{"formula": "the (1 0 11)[010] symmetric tilt grain boundary in C11b MoSi2", "xc": "PBEsol + Landauer transport", "remark": "the same calculation in r2SCAN missed its lab check on pure metals' clean boundaries; sensitive to the cell, as the crystal has few channels", "resistance-area product [fΩ m²]": 12.0, "mean electron reflectivity [%]": 64.0, "ballistic Landauer conductance per unit area [×10¹⁵ S/m²]": 0.05321}
{"formula": "SiOCH model surface of methylated a-SiO2 (2.8 Si-CH3/nm², 1.4 OH/nm²)", "case": "reaction [C2H3O2]* + MoO2Cl2 → Cl* + [C2H3O2]MoO2Cl at a full inhibitor layer of acetic acid (bound by AcOH + OH* → C2H3O2* + H2O; 0.7 per nm²), cell footprint 1.45 nm², gas pressure set to 10 Pa", "xc": "transition-state theory on optB88-vdW//r2SCAN+rVV10", "remark": "not checked against measurements; an unconfirmed saddle; one patch of a glass that a learned potential made; the slab may have a lower form; with estimated vibrations", "lg(r_net / s⁻¹) per site, competing pathways excluded, T = 250 °C": -7.4, "lg(r_net / s⁻¹) per site, competing pathways excluded, T = 400 °C": -5.8, "lg(r_net / s⁻¹) per site, competing pathways excluded, T = 550 °C": -4.7}